r²SCAN run on Hf15MoGe16 (Cm) finished: calculated density = 11.35 g/cc, formation energy with respect to competing phases = 54 meV atom⁻¹, energy of cohesion = 5.72 eV/atom, N(EF) = 0.31 per eV per atom
r2SCAN+rVV10 run on BaSnN2 (P2_12_12_1) finished: calculated density = 6.49 g/cc, formation energy with respect to competing phases = 44 meV atom⁻¹, energy of cohesion = 4.35 eV/atom
r²SCAN run on LiZn2AlS4 (Pc) finished: calculated density = 3.10 g/cc, formation energy with respect to competing phases = 10 meV atom⁻¹, energy of cohesion = 3.71 eV/atom
r²SCAN run on Ta2TeSe2 (P2_1/m) finished: calculated density = 9.79 g/cc, formation energy with respect to competing phases = 13 meV atom⁻¹, energy of cohesion = 5.36 eV/atom, N(EF) = 0.39 per eV per atom